Simulation summary

Task: estimate the AM05 result for the (100) surface of Ti2CSi in P21/m (14.0 Å film) (remark: doubtful: it includes the strain energy of another functional's geometry).
Answer: surface energy γ 1.62 J m-2

Task: estimate the vdW-DF-C09 result for the (001) surface plane of Ta2NbSi6 in C222, orthorhombic (13.2 Å slab) (remark: doubtful: it includes the strain energy of another functional's geometry).
Answer: surface energy γ 2.87 J m-2

Q: What does PET-MAD-S 1.6 (machine-learned potential) give for the (11-20) surface plane of ZnInAlO4 in R3m, rhombohedral (8.2 Å slab)?
A: The surface energy γ is 1.31 J m-2.

Q: What does r²SCAN give for the (100) surface plane of monoclinic tungsten diphosphide (11.2 Å slab) (remark: doubtful: it includes the strain energy of another functional's geometry)?
A: The surface energy γ is 1.63 J m-2.

Task: estimate the PBEsol result for the (100) surface of Ga2AlSb3 in Imm2 (6.5 Å film).
Answer: surface energy γ 0.61 J m-2

Q: What does r²SCAN give for the (001) surface plane of cubic scandium mononitride (4.5 Å slab) (remark: doubtful: it includes the strain energy of another functional's geometry)?
A: The surface energy γ is 1.32 J m-2.

Q: What does MACE-MPA-0 (machine-learned potential) give for the (100) surface of α-cristobalite SiO2 in P41212 (12.7 Å film)?
A: The surface energy γ is 1.79 J m-2.
Experimentally, SiO2 (amorphous) has a mean surface energy of 0.27 J/m² (surface enthalpy).

Task: estimate the PET-OMat-S (machine-learned potential) result for the (0001) surface plane of beta-silicon nitride in P63/m, hexagonal (7.3 Å slab).
Answer: surface energy γ 2.72 J m-2
In the lab, Si3N4 (phase not stated) shows a mean surface energy of 1.8 J/m² (clean powder surface).

Q: What does PBE give for the (100) surface plane of 2H Cu3Al martensite (6.4 Å slab)?
A: The surface energy γ is 1.28 J m-2.

Task: estimate the LDA result for the (010) surface plane of ordered Cd0.5Zn0.5Se in Cm, monoclinic (6.2 Å slab) (remark: doubtful: it includes the strain energy of another functional's geometry).
Answer: surface energy γ 0.51 J m-2

Task: estimate the PBEsol result for the (11-20) surface plane of ordered K0.5Li0.5NbSe2 in P-3m1, trigonal (3.5 Å slab).
Answer: surface energy γ 0.92 J m-2

Q: What does PET-OMat-S (machine-learned potential) give for the (110) surface plane of ordered PbTe0.5S0.5 in P4/mmm, tetragonal (12.6 Å slab)?
A: The surface energy γ is 0.03 J m-2.